First-principles data

Al6GaP4As3 in R3m
functional: hybrid DFT (HSE06)
computed lowest direct band-gap energy E_dir: 2.680 eV

ordered In0.2Al0.8As0.8Sb0.2 in R3m, (0001)-plane biaxial strain: +1%
functional: SCAN
computed lowest direct band-gap energy E_dir: 0.880 eV

Sc2InGaO6 in R3, -0.75% uniaxial strain along [11-20]
functional: hybrid DFT (HSE06)
computed lowest direct band-gap energy E_dir: 4.908 eV

arsenic(V) chloride (AsCl5) in C2/m, external pressure of 2 GPa
functional: GW (G0W0@r2SCAN)
computed lowest direct band-gap energy E_dir: 3.065 eV

LiMg2AlSe4 in I-4
functional: vdW-DF-cx
computed lowest direct band-gap energy E_dir: 2.720 eV

BeCdZnSe3 in Imm2, under uniaxial strain of -3.6% in the [010] direction
functional: DFT (PBEsol)
computed lowest direct band-gap energy E_dir: 1.205 eV

Cs2SiAsP in Ima2
functional: AM05
computed lowest direct band-gap energy E_dir: 1.630 eV

strontium thioaluminate (SrAl2S4) in I422
functional: hybrid DFT (HSE06)
computed lowest direct band-gap energy E_dir: 5.033 eV